the aqueous oxidation of the Si-H bond of Si(SiH3)(OH)2-H (a cluster model of silicon) by H2O2 with NH3, 3 further explicit waters, etchant at 1 mol/L, its parts already together, multistep oxidation by LC-ωPBE-D3(BJ)/SMD//B3LYP-D4 (remark: this method missed its lab check) -> relative Gibbs energy of the pre-reactive complex (25 °C, separated reactants as zero) 25.9 kJ/mol, free energy of the Si–O bond-forming transition state TS1 relative to the isolated reactants at 25 °C 56.0 kJ/mol, Gibbs free energy change for forming the intermediate adduct from the separated reactants at 25 °C 30.6 kJ/mol, Gibbs free energy change from the separate reactants to transition state 2 (O–H bond formation, Si–H and O–O bond rupture, H transfer) at 25 °C 96.7 kJ/mol, product-complex free energy at 25 °C, referenced to the free reactants -425.9 kJ/mol
aqueous Si–Ge hydrolysis (cluster: SiH3-GeH3, model for: SiGe, reagent: H2O, assisting species: NH3), extra explicit H2O: 3, etchant: 1 mol/L, pathway: direct, no adduct by r2SCAN-D4/SMD//B3LYP-D4 (remark: this method missed its lab check) -> relative Gibbs energy of the pre-reactive complex (25 °C, separated reactants as zero) 29.8 kJ/mol, Gibbs free energy ΔG of transition state 1 (where Si–O forms, Si–Ge breaks and H is transferred) relative to the reactants at infinite separation at 25 °C 64.2 kJ/mol, free energy at 25 °C of the bond-cleaved intermediate with a new group on the centre, relative to the isolated reactants 39.0 kJ/mol, ΔG of TS2 vs. separated reactants (H transfer, 25 °C) 33.0 kJ/mol, product-complex free energy at 25 °C, referenced to the free reactants -39.0 kJ/mol
the aqueous cleavage of the Ta-O bond of TaO(OH)2-OTaO(OH)2 (a cluster model of Ta2O5) by acid hydrolysis with H3O⁺, 4 further explicit waters, etchant at 1 mol/L, hydrolysis by LC-ωPBE-D3(BJ)/SMD//B3LYP-D4 (remark: this method missed its lab check; includes the metal's uptake of water; the metal may hold too few waters; forms with a further bridge, which can be much lower, were left out) -> relative Gibbs energy of the pre-reactive complex (25 °C, separated reactants as zero) -117.8 kJ/mol, Gibbs energy of activation Δ‡G from separated reactants (tantalum–oxygen bond cleavage, T = 25 °C) -53.1 kJ/mol, product-complex free energy at 25 °C, referenced to the free reactants -82.0 kJ/mol
aqueous-phase scission of the aluminum–nitrogen bond in Al(OH)2(H2O)-NHAl(OH)2(H2O) (a molecular model for AlN) by HBr, extra explicit H2O: 3, etchant: 1 mol/L, preassociated, pathway: metal binds incoming ligand first by LC-ωPBE-D3(BJ)/SMD//B3LYP-D4 (remark: this method missed its lab check; includes the metal's uptake of water; the metal may hold too few waters; forms with a further bridge, which can be much lower, were left out) -> relative Gibbs energy of the pre-reactive complex (25 °C, separated reactants as zero) -43.9 kJ/mol, free energy of the Al–Br bond-forming transition state TS1 relative to the isolated reactants at 25 °C -10.3 kJ/mol, ΔG(separated reactants → intermediate) at 25 °C, with the bond still intact and a new ligand other than water on the metal -19.7 kJ/mol, free energy of the second transition state (Al–N bond breaking) relative to the isolated reactants at 25 °C 35.2 kJ/mol, product-complex free energy at 25 °C, referenced to the free reactants -55.4 kJ/mol
aqueous reaction of water with the WO3 model cluster WO2(OH)-OWO2OH that breaks the W–O bond, 3 extra explicit H2O, pure water, hydrolysis reaction by LC-ωPBE-D3(BJ)/SMD//B3LYP-D4 (remark: this method missed its lab check; includes the metal's uptake of water; the metal may hold too few waters; forms with a further bridge, which can be much lower, were left out) -> relative Gibbs energy of the pre-reactive complex (25 °C, separated reactants as zero) -48.3 kJ/mol, Gibbs energy of activation Δ‡G from separated reactants (tungsten–oxygen bond cleavage, T = 25 °C) -11.4 kJ/mol, product-complex free energy at 25 °C, referenced to the free reactants -16.2 kJ/mol
aqueous-phase scission of the silicon–oxygen bond in Si(OH)2F-OSiH3 (a molecular model for SiO2) by HF, plus 2 explicit H2O, etchant conc. 1 M, proceeding associatively by ωB97M-V/C-PCM//B3LYP-D4 (remark: this method missed its lab check) -> relative Gibbs energy of the pre-reactive complex (25 °C, separated reactants as zero) 23.7 kJ/mol, Gibbs energy change at 25 °C on going from the separated reactants to transition state 1 (Si-F formation accompanied by 2 H transfers) 56.6 kJ/mol, free energy of intermediate 1 (adduct) at 25 °C with respect to the separated reactants 41.9 kJ/mol, ΔG of TS2 vs. separated reactants (H transfer, 25 °C) 42.4 kJ/mol, ΔG(separated reactants → adduct Int2) at 25 °C 38.5 kJ/mol, TS3 free energy vs. free reactants (Si-O bond rupture, 25 °C) 39.5 kJ/mol
aqueous cleavage of the Ge-Ge bond of Ge(OGeH3)2(GeH3)-GeH3 (a cluster model of germanium under its native oxide) by HF, plus 3 explicit H2O, etchant conc. 1 M, proceeding associatively by r2SCAN-D4/SMD//B3LYP-D4 (remark: this method missed its lab check) -> relative Gibbs energy of the pre-reactive complex (25 °C, separated reactants as zero) 13.3 kJ/mol, Gibbs energy change at 25 °C on going from the separated reactants to transition state 1 (Ge-F formation accompanied by 2 H transfers) 58.7 kJ/mol, free energy of intermediate 1 (adduct) at 25 °C with respect to the separated reactants 51.7 kJ/mol, Gibbs free energy of the second intermediate (bond cleaved, new group on the central atom) relative to the separated reactants at 25 °C 105.1 kJ/mol, G(TS3, H transfer) − G(isolated reactants) at 25 °C 102.1 kJ/mol, product-complex free energy at 25 °C, referenced to the free reactants 4.2 kJ/mol
aqueous Si-O scission with H2O2 as the etching species (no O-O cleavage, SiF3-OSi(OH)3 cluster for SiO2), plus 3 explicit H2O, etchant conc. 1 M, proceeding associatively by ωB97M-V/SMD//B3LYP-D4 (remark: this method missed its lab check) -> relative Gibbs energy of the pre-reactive complex (25 °C, separated reactants as zero) 15.4 kJ/mol, relative Gibbs energy of TS1 (Si-O bond forming and H transfer, 25 °C, separated reactants taken as zero) 26.1 kJ/mol, free energy of intermediate 1 (adduct) at 25 °C with respect to the separated reactants 25.1 kJ/mol, G_rel(TS2) at 25 °C (Si–O bond making, isolated reactants = 0) 55.6 kJ/mol, ΔG(separated reactants → adduct Int2) at 25 °C 41.9 kJ/mol, G(TS3, H transfer) − G(isolated reactants) at 25 °C 48.8 kJ/mol
OH⁻-induced rupture of the Ge–Ge bond in the model germanium cluster Ge(OH)3-GeH3 in water with N(CH3)4⁺ present, microsolvated by 3 additional H2O, c(preassociated etchant) = 1 mol/L, associative path by r2SCAN-D4/SMD//B3LYP-D4 (remark: this method missed its lab check) -> relative Gibbs energy of the pre-reactive complex (25 °C, separated reactants as zero) 0.3 kJ/mol, free energy of the Ge–O bond-forming transition state TS1 relative to the isolated reactants at 25 °C 27.2 kJ/mol, free energy of intermediate 1 (adduct) at 25 °C with respect to the separated reactants 8.6 kJ/mol, ΔG‡ of TS2 (Ge–Ge scission, 25 °C) measured from the separated reactants 52.6 kJ/mol, Gibbs free energy of the second intermediate (bond cleaved, new group on the central atom) relative to the separated reactants at 25 °C 47.5 kJ/mol, G(TS3, H transfer) − G(isolated reactants) at 25 °C 55.4 kJ/mol
OH⁻-mediated Si–Ge bond scission in the SiGe model cluster SiH2(GeH3)-GeH3 in water, plus 6 explicit H2O, etchant conc. 1 M, proceeding associatively by PBE0-D3(BJ)/SMD//B3LYP-D4 (remark: this method missed its lab check) -> relative Gibbs energy of the pre-reactive complex (25 °C, separated reactants as zero) 25.7 kJ/mol, free energy of the Si–O bond-forming transition state TS1 relative to the isolated reactants at 25 °C 53.1 kJ/mol, free energy of intermediate 1 (adduct) at 25 °C with respect to the separated reactants 27.3 kJ/mol, free energy of the second transition state (Si–Ge bond breaking) relative to the isolated reactants at 25 °C 57.2 kJ/mol, Gibbs free energy of the second intermediate (bond cleaved, new group on the central atom) relative to the separated reactants at 25 °C 20.9 kJ/mol, G(TS3, H transfer) − G(isolated reactants) at 25 °C 25.4 kJ/mol
aqueous-phase oxidation of SiH2(SiH3)-SiH3 (a model cluster for silicon) by HO2⁻ at the Si-Si bond, with 1 more explicit water and 1 M etchant, oxidation over multiple steps by ωB97M-V/C-PCM//B3LYP-D4 (remark: this method missed its lab check; with so few waters the separated reactants lie too high, so the etchant seems too reactive) -> relative Gibbs energy of the pre-reactive complex (25 °C, separated reactants as zero) 14.4 kJ/mol, free energy of the Si–O bond-forming transition state TS1 relative to the isolated reactants at 25 °C 14.0 kJ/mol, relative Gibbs energy of the intermediate (bond unbroken, 25 °C, separated reactants = 0) -5.7 kJ/mol, Gibbs free energy of TS2 (Si–O bond formation, Si–Si and O–O bond cleavage) relative to the separated reactants at 25 °C 19.3 kJ/mol, product-complex free energy at 25 °C, referenced to the free reactants -511.8 kJ/mol
breaking of the Si-N bond by OH⁻(aq) in SiN_x modeled as the cluster Si(OH)3-NHSiH3, +1 explicit H2O, [etchant] = 1 M, associative route by r2SCAN-D4/SMD//B3LYP-D4 (remark: this method missed its lab check; with so few waters the separated reactants lie too high, so the etchant seems too reactive) -> relative Gibbs energy of the pre-reactive complex (25 °C, separated reactants as zero) -30.6 kJ/mol, relative Gibbs energy of TS1 (Si-O bond forming and H transfer, 25 °C, separated reactants taken as zero) 20.8 kJ/mol, free energy of intermediate 1 (adduct) at 25 °C with respect to the separated reactants -13.5 kJ/mol, ΔG of TS2 vs. separated reactants (H transfer, 25 °C) 15.3 kJ/mol, ΔG(separated reactants → adduct Int2) at 25 °C 17.8 kJ/mol, product-complex free energy at 25 °C, referenced to the free reactants -56.8 kJ/mol
the aqueous cleavage of the Si-O bond of Si(OSiH3)(CH3)2-OSiH3 (a cluster model of a low-k organosilicate) by HF with HCl, 3 further explicit waters, etchant at 1 mol/L, its parts already together, associative path by ωB97M-V/C-PCM//B3LYP-D4 (remark: this method missed its lab check) -> relative Gibbs energy of the pre-reactive complex (25 °C, separated reactants as zero) 32.0 kJ/mol, Gibbs energy change at 25 °C on going from the separated reactants to transition state 1 (Si-F formation accompanied by 3 H transfers) 81.8 kJ/mol, Gibbs free energy change for forming the intermediate adduct from the separated reactants at 25 °C 67.3 kJ/mol, product-complex free energy at 25 °C, referenced to the free reactants 19.0 kJ/mol
Si-O bond breaking by F⁻(aq) in SiO2 modeled as a Si(OH)2F-OSiH3 cluster, 1 M etchant, no further explicit water, associative path by DLPNO-CCSD(T)/CBS//B3LYP-D4 plus ωB97M-V/SMD solvation (remark: this method missed its lab check; with so few waters the separated reactants lie too high, so the etchant seems too reactive) -> relative Gibbs energy of the pre-reactive complex (25 °C, separated reactants as zero) -50.8 kJ/mol, free energy of the Si–F bond-forming transition state TS1 relative to the isolated reactants at 25 °C -30.9 kJ/mol, Gibbs free energy change for forming the intermediate adduct from the separated reactants at 25 °C -82.3 kJ/mol, free energy of the second transition state (Si–O bond breaking) relative to the isolated reactants at 25 °C -14.0 kJ/mol, product-complex free energy at 25 °C, referenced to the free reactants -47.5 kJ/mol
the aqueous cleavage of the Ge-O bond of Ge(OH)3-OGe(OH)3 (a cluster model of GeO2) by water, 4 further explicit waters, in pure water, associative path by ωB97M-V/SMD//B3LYP-D4 (remark: this method missed its lab check) -> relative Gibbs energy of the pre-reactive complex (25 °C, separated reactants as zero) 7.5 kJ/mol, free energy of intermediate 1 (adduct) at 25 °C with respect to the separated reactants 23.1 kJ/mol, ΔG(separated reactants → adduct Int2) at 25 °C 51.6 kJ/mol, G(INT3, adduct) − G(separated reactants) at 25 °C 31.9 kJ/mol, product-complex free energy at 25 °C, referenced to the free reactants 10.8 kJ/mol
F⁻-induced Si–N bond scission in SiF3-NHSi(NH2)3 (a cluster representing silicon nitride) in water, plus 3 explicit H2O, etchant conc. 1 M, proceeding associatively by PBE0-D3(BJ)/SMD//B3LYP-D4 (remark: this method missed its lab check) -> relative Gibbs energy of the pre-reactive complex (25 °C, separated reactants as zero) 18.8 kJ/mol, free energy of the Si–F bond-forming transition state TS1 relative to the isolated reactants at 25 °C 40.6 kJ/mol, free energy of intermediate 1 (adduct) at 25 °C with respect to the separated reactants -20.7 kJ/mol, G_rel(TS2) at 25 °C (Si–O bond making, isolated reactants = 0) 20.3 kJ/mol, ΔG(separated reactants → adduct Int2) at 25 °C 14.3 kJ/mol, G(TS3, H transfer) − G(isolated reactants) at 25 °C 14.5 kJ/mol
aqueous cleavage of the Si-Ge bond of Si(OH)-Ge at a corner of a ten-atom cage cut from silicon and capped with H, as on a (111) face, with Si elsewhere (a cluster model of SiGe) by OH⁻, extra explicit H2O: 3, etchant: 1 mol/L, pathway: direct, no adduct by r2SCAN-D4/SMD//B3LYP-D4 (remark: this method missed its lab check) -> relative Gibbs energy of the pre-reactive complex (25 °C, separated reactants as zero) -23.7 kJ/mol, Gibbs free energy ΔG of transition state 1 (where Si–O forms, Si–Ge breaks and H is transferred) relative to the reactants at infinite separation at 25 °C 40.3 kJ/mol, free energy at 25 °C of the bond-cleaved intermediate with a new group on the centre, relative to the isolated reactants -11.0 kJ/mol, ΔG of TS2 vs. separated reactants (H transfer, 25 °C) -8.1 kJ/mol, product-complex free energy at 25 °C, referenced to the free reactants -63.5 kJ/mol
the aqueous oxidation of the Si-Ge bond of Si(OH)-Ge at a corner of a ten-atom cage cut from silicon and capped with H, as on a (111) face, with Si elsewhere (a cluster model of SiGe) by H2O2, 3 further explicit waters, etchant at 1 mol/L, multistep oxidation by ωB97M-V/C-PCM//B3LYP-D4 (remark: this method missed its lab check) -> relative Gibbs energy of the pre-reactive complex (25 °C, separated reactants as zero) 28.2 kJ/mol, free energy of intermediate 1 (adduct) at 25 °C with respect to the separated reactants 80.7 kJ/mol, ΔG of TS2 vs. separated reactants (H transfer, 25 °C) 89.5 kJ/mol, ΔG(separated reactants → adduct Int2) at 25 °C 69.7 kJ/mol, Gibbs energy of the third transition state relative to the separated reactants (Ge-O forms, Si-Ge breaks, O-O breaks and 3 H transfers, 25 °C) 89.9 kJ/mol, product-complex free energy at 25 °C, referenced to the free reactants -413.5 kJ/mol
Mo-O bond breaking by Cl⁻(aq) in MoO3 modeled as a MoO2(OH)-OMoO2OH cluster, 3 additional explicit H₂O, etchant at 1 mol L⁻¹, path starting with binding of the new group at the metal center by ωB97M-V/SMD//B3LYP-D4 (remark: this method missed its lab check; includes the metal's uptake of water; the metal may hold too few waters; forms with a further bridge, which can be much lower, were left out) -> relative Gibbs energy of the pre-reactive complex (25 °C, separated reactants as zero) -18.1 kJ/mol, free energy of the Mo–Cl bond-forming transition state TS1 relative to the isolated reactants at 25 °C -1.2 kJ/mol, ΔG(separated reactants → intermediate) at 25 °C, with the bond still intact and a new ligand other than water on the metal -18.2 kJ/mol, product-complex free energy at 25 °C, referenced to the free reactants 2.4 kJ/mol
aqueous cleavage of the Si-O bond of Si-OH at a bridgehead of the cage Si(OSiH2O)3SiH (a cluster model of SiO2) by OH⁻, plus 3 explicit H2O, etchant conc. 1 M, proceeding associatively by ωB97M-V/C-PCM//B3LYP-D4 (remark: this method missed its lab check) -> relative Gibbs energy of the pre-reactive complex (25 °C, separated reactants as zero) -18.1 kJ/mol, relative Gibbs energy of TS1 (Si-O bond forming and H transfer, 25 °C, separated reactants taken as zero) 43.5 kJ/mol, Gibbs free energy change for forming the intermediate adduct from the separated reactants at 25 °C -1.3 kJ/mol, free energy of the second transition state (Si–O bond breaking) relative to the isolated reactants at 25 °C 48.8 kJ/mol, product-complex free energy at 25 °C, referenced to the free reactants -18.8 kJ/mol
HF2⁻-mediated Ti–O bond scission in the TiO2 model cluster Ti(OH)3-OTi(OH)3 in water, 4 additional explicit H₂O, etchant at 1 mol L⁻¹, path starting with binding of the new group at the metal center by r2SCAN-D4/SMD//B3LYP-D4 (remark: this method missed its lab check; includes the metal's uptake of water; the metal may hold too few waters; forms with a further bridge, which can be much lower, were left out) -> relative Gibbs energy of the pre-reactive complex (25 °C, separated reactants as zero) -7.7 kJ/mol, free energy of the Ti–F bond-forming transition state TS1 relative to the isolated reactants at 25 °C -15.7 kJ/mol, free-energy difference at 25 °C (first intermediate, with the bond intact and a non-water entering group attached to the metal, minus separated reactants) -47.5 kJ/mol, G_rel(TS2) at 25 °C (Ti–F bond making, isolated reactants = 0) -18.8 kJ/mol, free energy of intermediate 2, with the bond unbroken and a new non-aqua ligand on the metal centre, relative to the isolated reactants at 25 °C -62.5 kJ/mol, TS3 free energy vs. free reactants (Ti-O bond rupture, 25 °C) -18.1 kJ/mol
the aqueous cleavage of the Si-H bond of Si(OSiH3)2(SiH3)-H (a cluster model of silicon's native oxide) by HF2⁻ with NH4⁺, 3 further explicit waters, etchant at 1 mol/L, its parts already together, associative path by ωB97M-V/C-PCM//B3LYP-D4 (remark: this method missed its lab check) -> relative Gibbs energy of the pre-reactive complex (25 °C, separated reactants as zero) 42.5 kJ/mol, free energy of the Si–F bond-forming transition state TS1 relative to the isolated reactants at 25 °C 62.2 kJ/mol, Gibbs free energy change for forming the intermediate adduct from the separated reactants at 25 °C 38.7 kJ/mol, G_rel of the second TS (Si–H bond rupture with H transfer, 25 °C, zero at the isolated reactants) 69.0 kJ/mol, product-complex free energy at 25 °C, referenced to the free reactants -92.0 kJ/mol
breaking of the Si-N bond by HF2⁻(aq) in SiN_x modeled as the cluster Si(OH)3-NHSiH3, plus 2 explicit H2O, etchant conc. 1 M, proceeding associatively by LC-ωPBE-D3(BJ)/SMD//B3LYP-D4 (remark: this method missed its lab check) -> relative Gibbs energy of the pre-reactive complex (25 °C, separated reactants as zero) 9.1 kJ/mol, free energy of the Si–F bond-forming transition state TS1 relative to the isolated reactants at 25 °C 48.6 kJ/mol, free energy of intermediate 1 (adduct) at 25 °C with respect to the separated reactants 28.5 kJ/mol, ΔG(separated reactants → TS2) at 25 °C with 2 H transfers in TS2 52.6 kJ/mol, ΔG(separated reactants → adduct Int2) at 25 °C 9.5 kJ/mol, TS3 free energy vs. free reactants (Si-N bond rupture, 25 °C) 18.3 kJ/mol
the aqueous oxidation of the Cd-S bond of Cd(OH)(H2O)2-SH (a cluster model of CdS) by Br2, 3 further explicit waters, etchant at 1 mol/L, multistep oxidation by LC-ωPBE-D3(BJ)/SMD//B3LYP-D4 (remark: this method missed its lab check; includes the metal's uptake of water; the metal may hold too few waters) -> relative Gibbs energy of the pre-reactive complex (25 °C, separated reactants as zero) 6.4 kJ/mol, Gibbs energy of the first intermediate relative to the separated reactants, with the bond whole and no new group other than water on the metal, 25 °C -30.3 kJ/mol, Gibbs energy at 25 °C of the second activated complex (Br–Br bond scission and 2 hydrogen transfers) taking the separated reactants as zero -29.9 kJ/mol, Gibbs energy of the second intermediate relative to the separated reactants, with the bond intact and no new group other than water on the metal after the oxidant has split, 25 °C -152.3 kJ/mol, relative Gibbs energy of the third transition state (Cd-Br bond formation, 25 °C, separated reactants = 0) -139.3 kJ/mol, Gibbs energy of the third intermediate relative to the separated reactants (with the bond whole and a new group other than water on the metal after the oxidant has split, 25 °C) -169.2 kJ/mol
the aqueous cleavage of the Sn-O bond of Sn(OH)F2-OSn(OH)3 (a cluster model of SnO2) by H2O2 (keeping its O-O bond), 3 further explicit waters, etchant at 1 mol/L, a path on which the metal first binds the new group by r2SCAN-D4/SMD//B3LYP-D4 (remark: this method missed its lab check; includes the metal's uptake of water; the metal may hold too few waters; forms with a further bridge, which can be much lower, were left out) -> relative Gibbs energy of the pre-reactive complex (25 °C, separated reactants as zero) -131.9 kJ/mol, free energy of the Sn–O bond-forming transition state TS1 relative to the isolated reactants at 25 °C -106.0 kJ/mol, ΔG(separated reactants → intermediate) at 25 °C, with the bond still intact and a new ligand other than water on the metal -148.3 kJ/mol, product-complex free energy at 25 °C, referenced to the free reactants -115.8 kJ/mol
the aqueous oxidation of the Si-H bond of SiH-H on an edge of a ten-atom cage cut from silicon and capped with H, as on a (100) face (a cluster model of silicon) by ClO⁻, 3 further explicit waters, etchant at 1 mol/L, multistep oxidation by ωB97M-V/C-PCM//B3LYP-D4 (remark: this method missed its lab check) -> relative Gibbs energy of the pre-reactive complex (25 °C, separated reactants as zero) 34.3 kJ/mol, Gibbs free energy change for forming the intermediate adduct from the separated reactants at 25 °C 42.7 kJ/mol, relative free energy of the second TS (reference: separated reactants), H–O bond forming as the Si–H and O–Cl bonds break, 25 °C 88.8 kJ/mol, product-complex free energy at 25 °C, referenced to the free reactants -367.4 kJ/mol
aqueous cleavage of the Si-Si bond of SiH-Si at a corner of a ten-atom cage cut from silicon and capped with H, as on a (111) face (a cluster model of silicon) by water (helped by H3PO4), plus 3 explicit H2O, etchant conc. 1 M, proceeding associatively by PBE0-D3(BJ)/SMD//B3LYP-D4 (remark: this method missed its lab check) -> relative Gibbs energy of the pre-reactive complex (25 °C, separated reactants as zero) 28.4 kJ/mol, relative Gibbs energy of TS1 (Si-O bond forming and H transfer, 25 °C, separated reactants taken as zero) 160.5 kJ/mol, free energy of intermediate 1 (adduct) at 25 °C with respect to the separated reactants 136.6 kJ/mol, Gibbs free energy of the second intermediate (bond cleaved, new group on the central atom) relative to the separated reactants at 25 °C 132.5 kJ/mol, product-complex free energy at 25 °C, referenced to the free reactants 5.6 kJ/mol
Cd(OH)(H2O)2-TeH + H2O2 reaction in water (Cd–Te bond oxidation, cluster model of CdTe), stepwise oxidation mechanism, 3 additional explicit waters, etchant concentration 1 mol/L by ωB97M-V/C-PCM//B3LYP-D4 (remark: this method missed its lab check; a structure keeps a stray imaginary mode; includes the metal's uptake of water; the metal may hold too few waters) -> relative Gibbs energy of the pre-reactive complex (25 °C, separated reactants as zero) -14.0 kJ/mol, relative Gibbs free energy of INT1 vs. separated reactants (bond intact, oxidant split, no new non-water group on the metal, 25 °C) -149.8 kJ/mol, ΔG of TS2 vs. separated reactants (H transfer, 25 °C) -150.9 kJ/mol, Gibbs energy of the second intermediate relative to the separated reactants, with the bond intact and no new group other than water on the metal after the oxidant has split, 25 °C -150.8 kJ/mol, relative Gibbs energy of the third transition state (Cd-O bond formation, 25 °C, separated reactants = 0) -146.2 kJ/mol, Gibbs energy of the third intermediate relative to the separated reactants (with the bond whole and a new group other than water on the metal after the oxidant has split, 25 °C) -159.8 kJ/mol
HF2⁻-mediated Si–O bond scission in the SiO2 model cluster Si(OSiH3)F2-OSiH3 in water, plus 4 explicit H2O, etchant conc. 1 M, proceeding associatively by ωB97M-V/SMD//B3LYP-D4 (remark: this method missed its lab check) -> relative Gibbs energy of the pre-reactive complex (25 °C, separated reactants as zero) 26.5 kJ/mol, free energy of intermediate 1 (adduct) at 25 °C with respect to the separated reactants -0.1 kJ/mol, ΔG‡ of TS2 (Si–F bond making with H transfer, 25 °C) measured from the separated reactants 23.8 kJ/mol, ΔG(separated reactants → adduct Int2) at 25 °C -4.8 kJ/mol, G(INT3, adduct) − G(separated reactants) at 25 °C -11.3 kJ/mol, fourth transition-state free energy with respect to infinitely separated reactants (silicon–oxygen bond cleavage, 25 °C) 6.0 kJ/mol
solution-phase (water) cleavage of Si-H in cluster SiH2(CH3)-H representing H-rich SiC or SiCO, by OH⁻, plus 3 explicit H2O, etchant conc. 1 M, proceeding associatively by PBE0-D3(BJ)/SMD//B3LYP-D4 (remark: this method missed its lab check) -> relative Gibbs energy of the pre-reactive complex (25 °C, separated reactants as zero) 27.0 kJ/mol, free energy of the Si–O bond-forming transition state TS1 relative to the isolated reactants at 25 °C 58.8 kJ/mol, free energy of intermediate 1 (adduct) at 25 °C with respect to the separated reactants 53.0 kJ/mol, free energy of the second transition state (Si–H bond breaking) relative to the isolated reactants at 25 °C 66.1 kJ/mol, Gibbs free energy of the second intermediate (bond cleaved, new group on the central atom) relative to the separated reactants at 25 °C 37.4 kJ/mol, G(TS3, H transfer) − G(isolated reactants) at 25 °C 36.4 kJ/mol
reaction of H2F3⁻ with Si(OH)2-O in the Si(OH)2O(SiH2O)4 ring (cluster model of SiO2) in aqueous solution, breaking the Si-O bond, plus 3 explicit H2O, etchant conc. 1 M, proceeding associatively by PBE0-D3(BJ)/SMD//B3LYP-D4 (remark: this method missed its lab check) -> relative Gibbs energy of the pre-reactive complex (25 °C, separated reactants as zero) 5.5 kJ/mol, relative Gibbs energy of TS1 (Si-F bond forming and H transfer, 25 °C, separated reactants taken as zero) 44.1 kJ/mol, Gibbs free energy change for forming the intermediate adduct from the separated reactants at 25 °C 28.9 kJ/mol, ΔG(separated reactants → TS2) for Si–O bond cleavage with 2 transfers of H at 25 °C 40.9 kJ/mol, product-complex free energy at 25 °C, referenced to the free reactants -0.6 kJ/mol
Si-Cl cleavage reaction between the OH⁻ anion and halogen-etched silicon in aqueous media (cluster model: Si(SiH3)3-Cl), extra explicit H2O: 2, etchant: 1 mol/L, pathway: direct, no adduct by ωB97M-V/C-PCM//B3LYP-D4 (remark: this method missed its lab check) -> relative Gibbs energy of the pre-reactive complex (25 °C, separated reactants as zero) 33.9 kJ/mol, product-complex free energy at 25 °C, referenced to the free reactants -104.4 kJ/mol